Simulation summary

r2SCAN+rVV10 run on Cs2ZnBrF3 (No. 62) finished: V/N = 25.1 Å³ per atom
r2SCAN+rVV10 run on Li2HgSc2Te5 (No. 160) finished: V/N = 29.6 Å³ per atom
HSE06 run on LiGdO2 (No. 62) finished: V/N = 12.9 Å³ per atom
HSEsol run on Cs2LiBi (Cmcm) finished: V/N = 43.9 Å³ per atom